Calculations on the reaction cyclo[C(CH3)(SiI2)CHCHCHCH]* → (MeCp)* + SiI2* on Si-terminated ZrSi2(021) (axes c < a < b) with RPBE//rev-vdW-DF2 (remark: not checked against measurements) yield a reaction energy (each species adsorbed separately) of -1.19 eV.

With DFT-HSE06, we obtain for Be on B's site next to Mg on B's site in BN [F-43m] (in its lowest form at each charge) (remark: not checked against measurements) a relaxation volume (charge 0) of 12.2 Å³, a slope of the formation energy with tensile biaxial strain in the (001) plane (charge 0, minimum over orientations) of -532 meV/%, a slope of the formation energy with tensile biaxial strain in the (001) plane (charge 0, maximum over orientations) of -413 meV/%, a slope of the formation energy with tensile strain under uniaxial stress along [110] (charge 0, minimum over orientations) of -277 meV/% and a slope of the formation energy with tensile strain under uniaxial stress along [110] (charge 0, maximum over orientations) of -169 meV/%.

With DFT-PBEsol, we obtain for isolated Ru_ad on Pt(111) (biaxial tension, ε = 1.5%) a distance to the nearest Pt atom (at the easiest hop's saddle) of 2.38 Å, a height above the clean surface's outermost atom (at the easiest hop's saddle) of 1.68 Å, a Bader charge (at the easiest hop's saddle) of 0.43 e and a magnitude of its Hirshfeld spin moment (at the easiest hop's saddle) of 2.24 μB.

Calculations on CF₄ over fluorinated c-Y₂O₃(111) (bixbyite, 3.1 F_br per nm²) (coverage 0.52 per nm², intact) with HSE06-D3//r2SCAN+rVV10 (remark: not checked against measurements) yield an adsorption energy (negative if bound) of -0.35 eV.